Computed values

We ran RPBE on r2SCAN+rVV10 geometries on one Ga atom on suspended single-layer 1H-MoSe2 with two vertically aligned Se vacancies, one per face (remark: not checked against measurements) and found that its through-plane migration barrier across the sheet from the landing site is 2.60 eV.

We ran harmonic transition-state theory on optB88-vdW//rev-vdW-DF2 on cyclo[CCCH2CCHCHCHCH]_ads → cyclo[CCCH2CCCHCHCH]_ads + H_ads at the Al/Ir-terminated IrAl(110) surface (remark: the same calculation in rev-vdW-DF2 missed its lab check on barriers) and found that its lg(k_fwd/s⁻¹) at 200 °C is 5.1, its lg(k_fwd/s⁻¹) at 300 °C is 6.6, its lg(k_fwd/s⁻¹) at 400 °C is 7.7 and its log₁₀(k_−1/s⁻¹), reverse step, per site with θ = 1 for each reacting adsorbate, T = 300 °C is 0.8.

When the etch reaction MgF2(s) + CH4(g) → MgF(CH3)(g) + HF(g) of bulk MgF2 [P42/mnm] is calculated with HSE06-D3(BJ)//r2SCAN+rVV10 (remark: only r2SCAN+rVV10 has a lab check's verdict), the ΔE_rxn per atom removed (overall reaction) is 6.15 eV.

When dissociative electron attachment to gas-phase B(SiH3)2 forming SiH3⁻ and B(SiH3) is calculated with PBE0-D3(BJ)//ωB97X-D3(BJ) (remark: not checked against measurements; a structure keeps a stray imaginary mode), the 0 K thermochemical limit for the reaction is 2.22 eV.

We ran GGA-PBEsol on indium-doped wurtzite Al0.67Sc0.33N (12.5% of cation sites) (no applied stress, one SQS realization with cell contents Al26Sc16In6N48) (remark: the same calculation in r2SCAN+rVV10 missed its lab check) and found that its basal-plane high-frequency permittivity ε_∞,11, 3 ∥ c is 5.69 and its extraordinary component of the high-frequency dielectric tensor, E ∥ c is 6.03.

When gaseous In(NMe3) (name: (trimethylamine)indium) is calculated with binary-encounter-Bethe (BEB) theory on Hartree-Fock orbitals with an ωB97M-V threshold (remark: not checked against measurements), the rate coefficient for ionization by electron impact (Maxwell–Boltzmann distribution, k_BT_e = 2 eV) is 5e-15 m³/s, the rate coefficient for ionization by electron impact (Maxwell–Boltzmann distribution, k_BT_e = 3 eV) is 1.6e-14 m³/s, the rate coefficient for ionization by electron impact (Maxwell–Boltzmann distribution, k_BT_e = 5 eV) is 4.8e-14 m³/s and the rate coefficient for ionization by electron impact (Maxwell–Boltzmann distribution, k_BT_e = 10 eV) is 1.5e-13 m³/s.

When the gas-phase dissociative electron attachment e⁻ + SnMe2(OMe) → SnMe(OMe)⁻ + CH3 is calculated with B2GP-PLYP-D3(BJ)//ωB97X-D3(BJ) (remark: not checked against measurements), the 0 K thermochemical limit for the reaction is 0.52 eV.

When the gas-phase DEA reaction WF5(OH) + e⁻ → WF4(OH) + F⁻ is calculated with PBE0-D3(BJ)//ωB97X-D3(BJ) (remark: not checked against measurements), the 0 K thermochemical limit for the reaction is 1.49 eV.